We ran WC on monoclinic tantalum diarsenide in C2/m, #12 (+0.75% shear deformation between [010] and [001]) and found that its strain-induced change in total energy is 0.326 meV atom⁻¹ and its shear stress component is 0.794 GPa.

When orthorhombic Sr3LaRuZnO8 in Amm2, #38 (-0.8% (100) biaxial strain) is calculated with MACE-MPA-0+D3(BJ) (machine-learned potential), the strain-induced change in total energy is 1.117 meV atom⁻¹ and the mean biaxial stress (tension positive) is -1.631 GPa.

When SnIBr2 in C2/m (-3% biaxial strain in the (001) plane) is calculated with MACE-MPA-0+D3(BJ) (machine-learned potential), the strain-induced change in total energy is 5.497 meV atom⁻¹ and the mean biaxial stress (tension positive) is -0.756 GPa.

When cubic lithium hexahydridoplatinate(IV) in Fm-3m, #225 (under uniaxial strain of +1% in the [110] direction) is calculated with DFT (r2SCAN), the strain-induced change in total energy is 0.110 meV atom⁻¹ and the applied uniaxial stress (σ > 0 for tension) is 0.650 GPa.

When tetragonal Pb4GeS5 in I4, #79 (biaxially strained by -2.4% in the (001) plane, cell otherwise fixed) is calculated with PET-OMAD-S (machine-learned potential), the strain-induced change in total energy is 14.07 meV atom⁻¹ and the mean biaxial stress (tension positive) is -4.061 GPa.

We ran PET-OMat-S (machine-learned potential) on hexagonal W2Ir3Co3 intermetallic in P-6m2, #187 (-0.75% (11-20) biaxial strain) and found that its strain-induced change in total energy is 2.860 meV atom⁻¹ and its mean biaxial stress (tension positive) is -4.582 GPa.

When rhombohedral Co3Ga2In2 intermetallic in R-3m, #166 (biaxially strained by +1.5% in the (10-10) plane, cell otherwise fixed) is calculated with PET-OMat-S (machine-learned potential), the strain-induced change in total energy is 5.374 meV atom⁻¹ and the mean biaxial stress (tension positive) is 3.594 GPa.

When Se in C2221 (-0.5% uniaxial strain along [100]) is calculated with rev-vdW-DF2, the strain-induced change in total energy is 0.154 meV atom⁻¹ and the applied uniaxial stress (σ > 0 for tension) is -0.244 GPa.

We ran DFT-PBEsol on orthorhombic InGaPSb in P222_1, #17 (+2% (001) biaxial strain) and found that its strain-induced change in total energy is 5.388 meV atom⁻¹ and its mean biaxial stress (tension positive) is 1.613 GPa.

When trigonal Ga5AlN3As3 in P3m1, #156 (+2.4% (0001) biaxial strain) is calculated with PET-MAD-S 1.6 (machine-learned potential), the strain-induced change in total energy is 10.82 meV atom⁻¹ and the mean biaxial stress (tension positive) is 4.207 GPa.

When rhombohedral LuBiO2 (lutetium bismuth oxide) in R-3m, #166 (under uniaxial strain of -0.75% in the [0001] direction) is calculated with SevenNet-l3i5 (machine-learned potential), the strain-induced change in total energy is 0.757 meV atom⁻¹ and the applied uniaxial stress (σ > 0 for tension) is -1.857 GPa.

When cubic Pb7SnSe8 (lead tin selenide) in Fm-3m, #225 (biaxially strained by +1% in the (001) plane, cell otherwise fixed) is calculated with PET-MAD-S 1.6 (machine-learned potential), the strain-induced change in total energy is 2.327 meV atom⁻¹ and the mean biaxial stress (tension positive) is 1.213 GPa.